Simulation summary

When an O atom (bonded to 3 In; 3.56 Å from the defect) at interstitial H (charge -1; as H on metal; nearest metals In at 1.9 Å, In at 2.7 Å, In at 2.9 Å, In at 3.1 Å and In at 3.2 Å) in a-In2O3 is calculated with r2SCAN (remark: such values missed their lab check; a learned potential made the glass; usually not the lowest form at this charge; the sign means little, as η is near 1), the ¹⁷O C_Q is -3.53 MHz and the quadrupolar asymmetry parameter ηQ is 0.97.

We ran LAK on r2SCAN geometries on an O atom (bonded to 3 In and 1 Zn; 3.71 Å from the defect) at an O vacancy (charge 0; the missing O was bonded to 3 In and 1 Zn; nearest metals In at 1.7 Å, In at 2.2 Å, Zn at 2.3 Å, In at 2.7 Å and Zn at 3.4 Å) in amorphous indium zinc oxide with an atomic In:Zn ratio of 2:1 (remark: such values missed their lab check; a learned potential made the glass; it may ionize in a larger cell) and found that its ¹⁷O C_Q is -2.19 MHz.

We ran HSE06 on r2SCAN geometries on an O atom (bonded to 1 In and 3 Zn; 2.79 Å from the defect) at an O vacancy with one H 4.0 Å away (charge -1; as H on metal; the missing O was bonded to 2 Ga and 2 Zn; the metals nearest to the vacant site are Ga at 1.3 Å, Zn at 1.8 Å, Zn at 2.0 Å, Zn at 3.1 Å and Ga at 3.6 Å) in amorphous In-Ga-Zn oxide (In:Ga:Zn = 1:3:6) (remark: such values missed their lab check; a learned potential made the glass; metals trap two of the electrons, and in HSE06 such forms are almost never as stable as charge +1; includes a lasting rearrangement of the glass) and found that its ¹⁷O C_Q is 3.89 MHz.

We ran r2SCAN on an O atom (bonded to 1 Ga and 3 Zn; 3.37 Å from the defect) at interstitial H (charge +1; as a hydroxyl; nearest metals Zn at 2.5 Å, Zn at 2.5 Å, Zn at 2.6 Å, Zn at 2.8 Å and Zn at 2.9 Å) in amorphous gallium zinc oxide with an atomic Ga:Zn ratio of 1:5 (remark: such values missed their lab check; a learned potential made the glass; includes a lasting rearrangement of the glass) and found that its ¹⁷O C_Q is -3.30 MHz and its quadrupolar asymmetry parameter ηQ is 0.23.

When an O atom (bonded to 2 In and 2 Zn; 3.59 Å from the defect) (the higher in coupling of 2 such) at interstitial H (charge -1; as a hydroxyl; nearest metals Zn at 2.3 Å, Zn at 2.4 Å, Zn at 2.5 Å, In at 2.5 Å and Zn at 2.8 Å) in non-crystalline In–Ga–Zn oxide with [In]:[Ga]:[Zn] = 5:1:6 is calculated with LAK on r2SCAN geometries (remark: such values missed their lab check; a learned potential made the glass; it may ionize in a larger cell; metals trap two of the electrons, and in HSE06 such forms are almost never as stable as charge +1), the ¹⁷O C_Q is 2.56 MHz.

We ran LAK on r2SCAN geometries on an O atom (bonded to 2 In and 1 Ga; 3.43 Å from the defect) at an O vacancy holding one H (charge -1; as H on metal; the missing O was bonded to 2 In and 2 Ga; nearest metals In at 1.8 Å, Ga at 2.0 Å, In at 2.1 Å, Ga at 2.5 Å and Ga at 3.7 Å) in amorphous indium gallium oxide with an atomic In:Ga ratio of 1:2 (remark: such values missed their lab check; a learned potential made the glass; metals trap two of the electrons, and in HSE06 such forms are almost never as stable as charge +1) and found that its ¹⁷O C_Q is 5.73 MHz.

We ran HSE06 on r2SCAN geometries on an O atom (bonded to 2 In and 2 Zn; 3.26 Å from the defect) at an O vacancy holding one H (charge -1; as H on metal; the missing O was bonded to 2 In and 2 Zn; nearest metals In at 1.9 Å, Zn at 2.1 Å, Zn at 2.1 Å, In at 2.2 Å and Zn at 3.5 Å) in amorphous indium zinc oxide with an atomic In:Zn ratio of 1:2 (remark: such values missed their lab check; a learned potential made the glass; it may ionize in a larger cell; metals trap two of the electrons, and in HSE06 such forms are almost never as stable as charge +1) and found that its ¹⁷O C_Q is 2.26 MHz.

We ran LAK on r2SCAN geometries on an O atom (bonded to 3 Ga; 2.79 Å from the defect) at an O vacancy (charge 0; the missing O was bonded to 3 Ga; nearest metals Ga at 1.7 Å, Ga at 2.2 Å, Ga at 2.2 Å, Ga at 3.4 Å and Ga at 3.5 Å) in amorphous In-Ga oxide (In:Ga = 1:5) (remark: such values missed their lab check; a learned potential made the glass; includes a lasting rearrangement of the glass) and found that its ¹⁷O C_Q is 4.30 MHz.

We ran r2SCAN on an O atom (bonded to 1 In and 2 Ga; 1.81 Å from the defect) at interstitial H (charge -1; as a hydroxyl; nearest metals Ga at 2.5 Å, Ga at 2.5 Å, Ga at 2.7 Å, Ga at 2.9 Å and Zn at 2.9 Å) in amorphous In-Ga-Zn oxide (In:Ga:Zn = 1:4:1) (remark: such values missed their lab check; a learned potential made the glass; metals trap two of the electrons, and in HSE06 such forms are almost never as stable as charge +1; includes a lasting rearrangement of the glass) and found that its ¹⁷O C_Q is 4.23 MHz and its quadrupolar asymmetry parameter ηQ is 0.74.

When an O atom (bonded to 2 Ga and 1 Zn; 2.96 Å from the defect) at an O vacancy with one H 2.4 Å away (charge -1; as H on metal; the missing O was bonded to 1 Ga and 2 Zn; the metals nearest to the vacant site are Ga at 1.4 Å, Zn at 1.6 Å, Zn at 1.7 Å, Ga at 3.3 Å and Ga at 3.4 Å) in amorphous Ga-Zn oxide (Ga:Zn = 1:1) is calculated with HSE06 on r2SCAN geometries (remark: such values missed their lab check; a learned potential made the glass; metals trap two of the electrons), the ¹⁷O C_Q is 5.67 MHz.

We ran LAK on r2SCAN geometries on an O atom (bonded to 2 In and 2 Zn; 3.04 Å from the defect) at an O vacancy (charge +2; the missing O was bonded to 1 In and 2 Ga; nearest metals Ga at 2.3 Å, Ga at 2.4 Å, In at 2.6 Å, Zn at 2.8 Å and Ga at 3.1 Å) in amorphous In-Ga-Zn oxide (In:Ga:Zn = 2:3:1) (remark: such values missed their lab check; a learned potential made the glass; includes a lasting rearrangement of the glass) and found that its ¹⁷O C_Q is 1.40 MHz.

When an O atom (bonded to 3 In and 1 Zn; 3.24 Å from the defect) at an O vacancy holding one H (charge +1; as H on metal; the missing O was bonded to 1 In, 1 Ga and 1 Zn; nearest metals Ga at 1.8 Å, Zn at 1.9 Å, In at 2.3 Å, Ga at 3.2 Å and Ga at 3.5 Å) in non-crystalline In–Ga–Zn oxide with [In]:[Ga]:[Zn] = 3:2:1 is calculated with r2SCAN (remark: such values missed their lab check; a learned potential made the glass), the ¹⁷O C_Q is 3.04 MHz and the quadrupolar asymmetry parameter ηQ is 0.76.

When an O atom (bonded to 3 In at 2.04 to 2.17 Å) in amorphous In-Ga oxide (In:Ga = 2:1) (defect-free, quenched sample 7) is calculated with LAK on r2SCAN geometries (remark: such values missed their lab check; a learned potential made the glass), the ¹⁷O C_Q is 4.33 MHz.

We ran r2SCAN with semicore states on an O atom (bonded to 2 Ga and 1 Zn at 1.80 to 2.17 Å) in amorphous gallium zinc oxide with an atomic Ga:Zn ratio of 2:1 (defect-free, quenched sample 5) (remark: such values missed their lab check; a learned potential made the glass) and found that its ¹⁷O C_Q is 4.02 MHz.

We ran r2SCAN on an O atom (bonded to 4 In; 2.95 Å from the defect) at an O vacancy (charge 0; the missing O was bonded to 2 In and 2 Zn; nearest metals In at 1.3 Å, Zn at 2.1 Å, In at 2.4 Å, Zn at 3.1 Å and Zn at 3.1 Å) in amorphous In-Ga-Zn oxide (In:Ga:Zn = 2:1:3) (remark: such values missed their lab check; a learned potential made the glass) and found that its ¹⁷O C_Q is 3.14 MHz and its quadrupolar asymmetry parameter ηQ is 0.76.

When an O atom (bonded to 2 In and 1 Ga; 2.02 Å from the defect) at interstitial H (charge -1; as a hydroxyl; nearest metals Ga at 2.7 Å, Zn at 2.7 Å, In at 2.8 Å, In at 3.0 Å and In at 3.2 Å) in amorphous In-Ga-Zn oxide (In:Ga:Zn = 10:1:1) is calculated with r2SCAN (remark: such values missed their lab check; a learned potential made the glass; it may ionize in a larger cell; metals trap two of the electrons, and in HSE06 such forms are almost never as stable as charge +1; includes a lasting rearrangement of the glass), the ¹⁷O C_Q is 3.95 MHz and the quadrupolar asymmetry parameter ηQ is 0.61.

We ran LAK on r2SCAN geometries on an O atom (bonded to 2 Ga and 1 Zn at 1.84 to 2.01 Å) in amorphous gallium zinc oxide with an atomic Ga:Zn ratio of 5:1 (defect-free, quenched sample 5) (remark: such values missed their lab check; a learned potential made the glass) and found that its ¹⁷O C_Q is 5.27 MHz.

When an O atom (bonded to 2 In and 1 Zn; 3.19 Å from the defect) at an O vacancy holding one H (charge -1; as H on metal; the missing O was bonded to 1 In and 3 Zn; nearest metals Zn at 1.7 Å, Zn at 1.9 Å, In at 2.0 Å, Zn at 2.1 Å and Zn at 3.3 Å) in non-crystalline In–Ga–Zn oxide with [In]:[Ga]:[Zn] = 3:1:2 is calculated with HSE06 on r2SCAN geometries (remark: such values missed their lab check; a learned potential made the glass; it may ionize in a larger cell; metals trap two of the electrons, and in HSE06 such forms are almost never as stable as charge +1), the ¹⁷O C_Q is 5.87 MHz.

We ran LAK on r2SCAN geometries on an O atom (bonded to 2 In and 2 Zn; 3.38 Å from the defect) at an O vacancy (charge +2; the missing O was bonded to 3 In and 1 Zn; nearest metals In at 2.0 Å, Zn at 2.3 Å, In at 2.4 Å, In at 2.7 Å and In at 3.5 Å) in amorphous In-Zn oxide (In:Zn = 1:3) (remark: such values missed their lab check; a learned potential made the glass; includes a lasting rearrangement of the glass) and found that its ¹⁷O C_Q is 3.07 MHz.

When an O atom (bonded to 3 Ga at 1.81 to 2.05 Å) (the lower in coupling of 2 such) in a-Ga2O3 (defect-free, quenched sample 8) is calculated with r2SCAN with semicore states (remark: such values missed their lab check; a learned potential made the glass), the ¹⁷O C_Q is 4.93 MHz.

When an O atom (bonded to 2 Ga and 1 Zn; to 2 Ga and 2 Zn without the defect; 2.15 Å from the defect) at an O vacancy holding one H (charge +1; as H on metal; the missing O was bonded to 2 Ga and 2 Zn; nearest metals Zn at 1.7 Å, Ga at 1.9 Å, Ga at 2.3 Å, Zn at 2.4 Å and Ga at 3.4 Å) in non-crystalline In–Ga–Zn oxide with [In]:[Ga]:[Zn] = 1:3:2 is calculated with LAK on r2SCAN geometries (remark: such values missed their lab check; a learned potential made the glass), the ¹⁷O C_Q is 5.23 MHz.

We ran LAK on r2SCAN geometries on an O atom (bonded to 1 In, 1 Ga and 2 Zn at 1.88 to 2.35 Å) in amorphous In-Ga-Zn oxide (In:Ga:Zn = 3:1:1) (defect-free, quenched sample 7) (remark: such values missed their lab check; a learned potential made the glass) and found that its ¹⁷O C_Q is -2.72 MHz.

When an O atom (bonded to 3 Ga at 1.84 to 1.95 Å) in amorphous gallium zinc oxide with an atomic Ga:Zn ratio of 1:2 (defect-free, quenched sample 6) is calculated with LAK on r2SCAN geometries (remark: such values missed their lab check; a learned potential made the glass), the ¹⁷O C_Q is 5.49 MHz.

When an O atom (bonded to 2 In and 1 Ga; 3.74 Å from the defect) at an O vacancy (charge 0; the missing O was bonded to 2 In, 1 Ga and 1 Zn; nearest metals Zn at 1.7 Å, Ga at 2.0 Å, In at 2.4 Å, In at 2.6 Å and Ga at 3.2 Å) in non-crystalline In–Ga–Zn oxide with [In]:[Ga]:[Zn] = 4:1:1 is calculated with LAK on r2SCAN geometries (remark: such values missed their lab check; a learned potential made the glass), the ¹⁷O C_Q is 3.31 MHz.